Li$_{3}$AuS$_{2}$ [#155] by HSE → enthalpy of formation -0.93 eV per atom
Ba$_{2}$LaTaO$_{6}$ [#148], uniaxial strain ∥ [1-100]: +0.75% by rSCAN (remark: doubtful) → electron effective mass 0.76 m₀
BaSrMnVO$_{6}$ [#216] by PET-OMat-S (machine-learned potential) → average volume per atom 12.5 A^3/atom
CaLaAg [#107] by rMS-RPBEl → average volume per atom 32.4 A^3/atom
Cr2S3Se [P3m1] by HSE06+D3(BJ) → calculated bandgap 0.65 eV
SrMgCoGa$_{2}$ [#123], spin-restricted by GGA-PBEsol → unit-cell edge length a 4.602 angstrom, lattice parameter c 4.768 angstrom, volumetric mass density 5.102 g/cm^3, average nearest-neighbor distance ⟨d$_{NN}$⟩ 2.508 angstrom
In$_{3}$AlP$_{3}$As [#8] by GGA-PBEsol → hole eff. mass (directional harmonic avg.) 0.162 m₀
VCrMnGe [#216], uniaxial strain ∥ [110]: -2.4% by r²SCAN (remark: doubtful) → average volume per atom 12.3 A^3/atom
NaLiZnS$_{2}$ [#156] by SevenNet-0+D3(BJ) (machine-learned potential) → enthalpy of formation -1.18 eV per atom
RbLiGeF$_{6}$ [#149] by PBEsol+D3 → average volume per atom 15.0 A^3/atom
orthorhombic GeS [Pnma], +1.8% shear strain between [010] and [001] by DFT-LDA (remark: doubtful) → k (589 nm) 1.154
Cd$_{5}$ZnS$_{2}$Te$_{4}$ [#8], +3% biaxial (001) strain at constant perpendicular cell length by GGA-PBEsol (remark: doubtful: two programs disagree under PBEsol) → E$_{strain}$ 15.89 meV atom⁻¹
Ga$_{3}$Al$_{4}$P$_{6}$As [#160], biaxially strained by +3.6% in the (0001) plane by GFN1-xTB (tight binding) → E$_{strain}$ 24.21 meV atom⁻¹, average in-plane stress (tensile positive) 4.607 GPa
TaCu$_{3}$ [#187] by PET-OMat-S (machine-learned potential) → enthalpy of formation 0.18 eV per atom
Ti$_{5}$Mg$_{2}$ [#12], uniaxial strain ∥ [010]: +1.5% by EAM (force field) → E$_{strain}$ 0.542 meV atom⁻¹, uniaxial stress (tension positive) 0.628 GPa
WCu$_{8}$ [#139] by GGA-PBEsol → density of states N(E) averaged over approximately E$_{F}$ ± 0.2 eV 0.559 states/eV per atom
PbZnTe$_{2}$ [#123] by MACE-MPA-0 (machine-learned potential) → average volume per atom 30.5 A^3/atom
Sr$_{5}$N$_{2}$Se$_{2}$ [#12], at a pressure of 4 GPa by DFT-LDA → hole eff. mass (directional harmonic avg.) 1.142 m₀
HT-TiPtGe by rVV10 (remark: doubtful: the average over energy may be far from the value at the Fermi level itself, and can even change the other way) → density of states N(E) averaged over approximately E$_{F}$ ± 0.4 eV 0.486 states/eV per atom
ZnNiN [#123], using the MgNiN cell parameters by GGA-PBEsol → bulk modulus B$_{0}$ 133 GPa
Sn$_{6}$SSe$_{4}$Te [#156], using the Ge$_{6}$SSe$_{4}$Te cell parameters by DFT-LDA → calculated bandgap 0.00 eV
WAg [#221], at a pressure of 6 GPa by MACE-MPA-0 (machine-learned potential) (remark: without LO-TO splitting) → maximum zone-center phonon frequency (no LO-TO splitting) 164 1/cm
ZrTi$_{2}$C$_{3}$ [#71] by DFT-LDA → density of states N(E) averaged over approximately E$_{F}$ ± 0.2 eV 0.155 states/eV per atom
Hg3ZnS2Te2 [P3m1], on the lattice of Cd3ZnS2Te2 by SevenNet-0 (machine-learned potential) → G$_{Hill}$ 6.82 GPa, VRH-averaged elastic modulus E 19.45 GPa, c$_{11}$ 55.67 GPa, c$_{12}$ 38.93 GPa, c$_{13}$ 35.28 GPa, c$_{33}$ 64.94 GPa